First-principles data

* rhombohedral Ga$_4$Al$_3$P$_6$As (R3m, rhombohedral), (10$\bar{1}$0) in-plane biaxial strain of +1%: r²SCAN calculated energy gap 1.58 eV
* rhombohedral titanium zinc nitride Ti$_2$ZnN (R$\bar{3}$m, rhombohedral), +2.4% uniaxial deformation along [1$\bar{1}$00], cell otherwise fixed: OFR2 calculated energy gap 0.00 eV
* orthorhombic GaAl$_2$PAs$_2$ (Imm2, orthorhombic), (100) in-plane biaxial strain of -1%: PBE0@PBE calculated energy gap 2.65 eV
* trigonal SnSeO (P3$_1$, trigonal): GLLB-SC calculated energy gap 2.36 eV